formula & space group & case & theory & remark & result & expt. \\
\hline
Ba$_4$SbTe$_2$Br & I4/mmm, #139 & - & vdW-DF-cx & without LO-TO splitting & highest zone-center phonon 120 cm-1 & - \\
InAg$_2$Ta & P4mm, #99 & at the lattice parameters of ZrAg$_2$In & PBEsol & - & resistivity from phonons at 300 K (in the basal plane) 26.64 μΩ cm; resistivity from phonons at 300 K (along c) 29.66 μΩ cm; electron-phonon coupling constant λ 0.492; electrons' mean free path at 300 K 5.629 nm & - \\
iodyl fluoride & Cc, #9 & +3% equibiaxial strain in (010) & PET-OMat-S+D3(BJ) (machine-learned potential) & - & lowest optical phonon at the zone centre (negative if imaginary) 80.85 cm⁻¹ & - \\
ordered Mg$_{0.2}$Zn$_{0.8}$S & R3m, #160 & - & PBEsol & - & static dielectric constant 8.6 & - \\
Zn$_3$SiGe$_2$P$_6$ & C2, #5 & - & LDA & - & formation energy -0.23 eV/atom & - \\
Mo$_2$B$_3$ & Imm2, #44 & - & AM05 & - & volume 9.5 Å³/atom & - \\
TiTaCr4 & F-43m & +1% biaxial strain in the (110) plane & r²SCAN & - & volume 13.6 Å³/atom & - \\
HgZn$_2$PI$_3$ & Pm, #6 & - & PBEsol & - & transverse speed of sound in a polycrystal 1.339 km/s; elastic Debye temperature 140.2 K & - \\
PbBe$_2$S$_3$ & P-3m1, #164 & - & r²SCAN & - & density of states within about 0.2 eV of the Fermi level 0.068 states/eV per atom & - \\
K$_2$GeCl$_6$ & I4/m, #87 & strained +3% in shear between [100] and [001] & HSE06 & - & calculated band gap 3.35 eV & - \\
MoRh2Cu & I4/mmm & - & vdW-DF3-opt1 & - & volume 13.5 Å³/atom & - \\
coesite (silica) & - & +0.5% equibiaxial strain in (010) & B3LYP & - & calculated band gap 8.00 eV & unstrained SiO2 (amorphous, fused silica): band gap = 9.0 eV (298 K) \\
ScZrSb & P4/nmm, #129 & - & BLYP & doubtful: it includes the strain energy of another functional's geometry & energy of mixing from Sc2Sb and Zr2Sb in the P4/nmm structure 74.28 meV/atom & - \\
SnInCa$_2$ & P4/mmm, #123 & - & PBEsol & - & formation energy -0.60 eV/atom & - \\
IrCoYGe$_2$ & I-4m2, #119 & - & PBEsol & - & formation energy -0.72 eV/atom & - \\
Ba2AuAs & R-3m & - & TASK & doubtful & hole mass (harmonic mean over directions) 1.509 m_e & - \\
iron(II) sulfide & P6$_3$/mmc, #194 & - & r²SCAN & - & lattice constant a 3.334 Å; lattice constant c 5.082 Å; density 5.967 g/cm³; mean distance to the nearest neighbour 2.306 Å; mean distance from Fe to its 6 nearest neighbours 2.306 Å & FeS (troilite, P-62c): density = 4.7 g/cm³ \\
Zn$_2$SnTl$_2$Te$_4$ & C2/m, #12 & - & PET-OMAD-S (machine-learned potential) & without LO-TO splitting & highest zone-center phonon 181 cm-1 & - \\
V$_3$TiC$_4$ & Pmm2, #25 & - & LDA & - & density of states within about 0.4 eV of the Fermi level 0.622 states/eV per atom & - \\
calcium hafnate & R3c, #161 & - & LDA & - & calculated smallest direct gap 4.833 eV & - \\
AlGaMn & P4$_2$/mmc, #131 & - & HSE12s & - & density of states within about 0.2 eV of the Fermi level 0.377 states/eV per atom; spin polarisation near the Fermi level -7.57 %; largest spin moment on one atom 4.091 μB & - \\
Sb2SiO5 & Cmc21 & - & HLE17 & - & hole mass (harmonic mean over directions) 2.381 m_e & - \\
ordered Ba$_{0.5}$Sr$_{0.5}$Cu$_2$O$_2$ & I-4m2, #119 & - & AM05 & - & volume 15.4 Å³/atom & - \\
ordered In$_{0.25}$Al$_{0.75}$Sb & I-42m, #121 & +1% equibiaxial strain in (100) & PBEsol & - & lowest optical phonon at the zone centre (negative if imaginary) 53.05 cm⁻¹ & - \\
FePtF6 & R-3 & on the lattice of CuPtF6 & r²SCAN+rVV10 & - & magnetic moment 0.50 μB/atom & - \\
AgAu$_4$Sr & F-43m, #216 & - & HSE06 & doubtful & density of states within about 0.2 eV of the Fermi level 0.345 states/eV per atom & - \\
BaO$_3$ & Aea2, #41 & 7.5 GPa & r²SCAN & - & calculated smallest direct gap 3.404 eV & - \\
ordered Ge$_{0.5}$Si$_{0.5}$O$_2$ & Cmmm, #65 & +2% equibiaxial strain in (001) & PBEsol & without LO-TO splitting & highest zone-center phonon 835 cm-1 & - \\
Fe$_2$LuSi$_2$ & I4/mmm, #139 & - & WC & without LO-TO splitting & highest zone-center phonon 438 cm-1 & - \\
Ni$_4$PdW & F-43m, #216 & - & SevenNet-0 (machine-learned potential) & - & formation energy -0.09 eV/atom & - \\
PbSrCl$_2$I$_2$ & P-1, #2 & - & HSE06 & - & calculated band gap 3.82 eV & - \\
AlGa$_5$PN$_5$ & P3m1, #156 & - & r²SCAN & - & volume 12.5 Å³/atom & - \\